Formula & Space group & Case & Functional & Result & lab value \\
\hline
Li2Pt2Ti2O9 & P-3c1 & - & r2SCAN & magnetization M 0.0 μ_B/atom & - \\
Mg$_{3}$Co$_{2}$Sc$_{2}$O$_{8}$ & Fmmm & - & HSE06 & calculated band gap 4.0 eV & - \\
Mg$_{2}$Ga$_{2}$Te$_{2}$S$_{3}$ & P-3m1 & - & r2SCAN+rVV10 & incompressibility 37 GPa & - \\
Kurrol's salt (NaPO3) & P21/c & - & r2SCAN & incompressibility 40 GPa & - \\
LaAl$_{4}$ & I4/mmm & - & r2SCAN & formation energy per atom -0.4 eV/atom & LaAl4 (β'): formation enthalpy -176 kJ/mol \\
MnTi$_{2}$O$_{5}$ & C2/c & - & HSE06 & calculated smallest direct gap 2.46 eV & - \\
Ni$_{3}$Pb$_{2}$Si & P6$_{3}$/mmc & - & r2SCAN & formation energy per atom -0.1 eV/atom & - \\
Ga2SbP & I-42d & (101) surface & r2SCAN & surface energy per unit area 0.9 J/m^2 & - \\
BiSn13PTe13 & R3 & - & HSEsol & density 6.64 g/cc; E$_{hull}$ (compound itself excluded from the hull) 20 meV atom⁻¹ & - \\
Se2S7 & P3121 & - & HSE06 & calculated band gap 2.8 eV & - \\
Ba$_{16}$LaCu$_{7}$TaTe$_{7}$O$_{48}$ & Cmmm & - & r2SCAN & incompressibility 120 GPa & - \\
RbSbO$_{3}$ & Pn-3 & - & r2SCAN+rVV10 & magnetization M 0.0 μ_B/atom & - \\
Ru3AlGe2 & Cmmm & (100) surface & RPBE & H adsorption energy (RPBE) -0.12 eV; S adsorption energy (RPBE) -0.59 eV; RPBE adsorption energy of H relative to that of S 0.47 eV & - \\
CuAu-ordered AgInSe$_{2}$ & - & Va$_{In}$ (q = 0) defect & r2SCAN+rVV10 & vacancy-induced change in total magnetic moment 1.6 μB & - \\
Ca$_{2}$PbZrSi$_{2}$O$_{10}$ & P-1 & - & r2SCAN & magnetization M 0.0 μ_B/atom & - \\
PdTeO$_{4}$ & Cmmm & (111)-oriented surface & r2SCAN & surface energy per unit area 0.6 J/m^2 & - \\